Computed values

Formula; System; Functional; Remark; Result
monoclinic HfO2(-111) hydroxylated to 2.3 bridged and 2.3 terminal OH groups/nm²; Hf atom (bonded to 3 N and 5 C) of intact adsorbed HfCp(NMe2)3, surface concentration Γ = 0.76 nm⁻²; r²SCAN ΔSCF on r²SCAN+rVV10 geometries; "its lab check passed, but had no case like this; its calibration, in a metal, may not carry over; less sure for a transition metal in a compound"; Hf 4f7/2 binding energy (referenced to the vacuum level of the adsorbate-free surface, calibrated to one measured line) 21.22 eV
hydroxylated α-cristobalite SiO2(101) (single silanols, 4.9 OH/nm²); "Hf atom (in ClH2HfO2; bonded to 2 O and Cl, and to 2 O of the surface) of the adsorbed product of the step O-HfCl2(OH)* + H2O → O-HfCl(OH)2* + HCl (earlier: HfCl4 binds at O-H and loses Cl as HCl, then H2O replaces the grafted group's Cl with OH, releasing HCl), surface concentration Γ = 0.61 nm⁻²"; PBEsol ΔSCF on r²SCAN+rVV10 geometries; "its lab check passed, but had no case like this; its calibration, in a metal, may not carry over; the product may have lower forms; less sure for a transition metal in a compound"; Hf 4f7/2 binding energy (referenced to the vacuum level of the adsorbate-free surface, calibrated to one measured line) 22.75 eV
amorphous Al2O3 with 7.2 OH groups/nm²; "Hf atom (in Cl3Hf; bonded to 3 Cl, and to 3 O of the surface) of the adsorbed product of the step O-H* + HfCl4 → O-HfCl3* + HCl, surface concentration Γ = 0.90 nm⁻²"; HSE06 ΔSCF on r²SCAN+rVV10 geometries; "its lab check passed, but had no case like this; one small patch, and a learned potential made the glass; the surface is metastable, as it has a lower form; its calibration, in a metal, may not carry over; the product may have lower forms; less sure for a transition metal in a compound"; Hf 4f7/2 binding energy (referenced to the vacuum level of the adsorbate-free surface, calibrated to one measured line) 22.23 eV
Si(100)-2×1 surface saturated with H–Si–Si–OH dimers, all oriented the same way within a row; Hf atom (bonded to 4 I, and to O of the surface) of intact adsorbed HfI4, surface concentration Γ = 0.85 nm⁻²; HSE06 ΔSCF on r²SCAN+rVV10 geometries; "its lab check passed, but had no case like this; its calibration, in a metal, may not carry over; less sure, as electrons probably drifted into a level that the hole pulls down; less sure for a transition metal in a compound"; Hf 4f7/2 binding energy (referenced to the vacuum level of the adsorbate-free surface, calibrated to one measured line) 21.63 eV
GaAs (110) face with all top gallium sites singly occupied by OH and all top arsenic sites singly occupied by hydrogen; "Hf atom (in Cl3Hf; bonded to 3 Cl, and to 2 O of the surface) of the adsorbed product of the step O-H* + HfCl4 → O-HfCl3* + HCl, surface concentration Γ = 0.74 nm⁻²"; HSE06 ΔSCF on r²SCAN+rVV10 geometries; "its lab check passed, but had no case like this; the surface is metastable, as it has a lower form; its calibration, in a metal, may not carry over; the product may have lower forms; less sure for a transition metal in a compound"; Hf 4f7/2 binding energy (referenced to the vacuum level of the adsorbate-free surface, calibrated to one measured line) 21.37 eV
adsorbate-free Al (111) facet; Hf atom (bonded to 4 Cl, and to 3 Al of the surface) of intact adsorbed HfCl4, surface concentration Γ = 0.91 nm⁻²; r²SCAN ΔSCF on r²SCAN+rVV10 geometries; "its lab check passed, but had no case like this; its calibration, in a metal, may not carry over; less sure for a transition metal in a compound"; Hf 4f7/2 core-level binding energy relative to E_F (calibrated against one experimental peak) 15.90 eV
clean amorphous InGaZnO4 surface; Hf atom (bonded to 4 Cl, and to 2 O of the surface) of intact adsorbed HfCl4, surface concentration Γ = 0.86 nm⁻²; HSE06 ΔSCF on r²SCAN+rVV10 geometries; "its lab check passed, but had no case like this; one small patch, and a learned potential made the glass; its calibration, in a metal, may not carry over; less sure for a transition metal in a compound"; Hf 4f7/2 binding energy (referenced to the vacuum level of the adsorbate-free surface, calibrated to one measured line) 23.21 eV
hydroxylated MgO(111) surface with 13.1 bridging OH groups per nm²; Hf atom (bonded to 4 Cl, and to 3 O of the surface) of intact adsorbed HfCl4, surface concentration Γ = 1.09 nm⁻²; HSE06 ΔSCF on r²SCAN+rVV10 geometries; "its lab check passed, but had no case like this; its calibration, in a metal, may not carry over; less sure for a transition metal in a compound"; Hf 4f7/2 binding energy (referenced to the vacuum level of the adsorbate-free surface, calibrated to one measured line) 19.80 eV
TiN(111), with a full layer of O in the places of the next N, and H on one O in three; Hf atom (bonded to 4 Cl, and to O of the surface) of intact adsorbed HfCl4, coverage 1.08 per nm²; r²SCAN ΔSCF on r²SCAN+rVV10 geometries; "its lab check passed, but had no case like this; an idealized termination; its calibration, in a metal, may not carry over; less sure for a transition metal in a compound"; Hf 4f7/2 core-level binding energy relative to E_F (calibrated against one experimental peak) 16.91 eV
adsorbate-free W (110) facet; "Hf atom (in C8H23HfN4; bonded to 4 N) of reacted Hf(NMe2)4 (split into C8H23HfN4 (on W) and H (on W)), surface concentration Γ = 0.88 nm⁻²"; PBEsol ΔSCF on r²SCAN+rVV10 geometries; "its lab check passed, but had no case like this; its calibration, in a metal, may not carry over; other products may be lower; less sure for a transition metal in a compound"; Hf 4f7/2 core-level binding energy relative to E_F (calibrated against one experimental peak) 14.94 eV
4H-SiC(0001), with one OH on each top Si atom; "Hf atom (in Cl3Hf; bonded to 3 Cl, and to 3 O of the surface) of the adsorbed product of the step O-H* + HfCl4 → O-HfCl3* + HCl, coverage 1.02 per nm²"; r²SCAN ΔSCF on r²SCAN+rVV10 geometries; "its lab check passed, but had no case like this; an idealized termination; its calibration, in a metal, may not carry over; the product may have lower forms; less sure for a transition metal in a compound"; Hf 4f7/2 binding energy (referenced to the vacuum level of the adsorbate-free surface, calibrated to one measured line) 21.78 eV
bare RuAl (110) substrate; "Hf atom (in Cl3Hf; bonded to 3 Cl, and to 2 Ru and Al of the surface) of reacted HfCl4 (split into Cl3Hf (on Al and Ru) and Cl (on Al and Ru)), surface concentration Γ = 1.00 nm⁻²"; PBEsol ΔSCF on r²SCAN+rVV10 geometries; "its lab check passed, but had no case like this; its calibration, in a metal, may not carry over; other products may be lower; less sure for a transition metal in a compound"; Hf 4f7/2 core-level binding energy relative to E_F (calibrated against one experimental peak) 15.37 eV
gaseous (cyclopentadienyl)tris(dimethylamido)hafnium (HfCp(NMe2)3); Hf atom (bonded to 3 N and 5 C), in the isolated-molecule limit; RPBE ΔSCF on r²SCAN+rVV10 geometries; "its lab check passed, but lacked some of these elements; its calibration, in a metal, may not carry over; less sure for a transition metal in a compound"; E_B(Hf 4f7/2) (E_vac = 0, calibrated to one experimental line) 20.24 eV
bare monoclinic ZrO2(-111); "Hf atom (in Cl2Hf; bonded to 2 Cl, and to 3 O of the surface) of the adsorbed product of the step HfCl3* → HfCl2* + Cl* (earlier: HfCl4 dissociates at its bond to Cl), coverage 0.75 per nm²"; PBEsol ΔSCF on r²SCAN+rVV10 geometries; "its lab check passed, but had no case like this; its calibration, in a metal, may not carry over; the product may have lower forms; less sure for a transition metal in a compound"; Hf 4f7/2 binding energy (referenced to the vacuum level of the adsorbate-free surface, calibrated to one measured line) 21.58 eV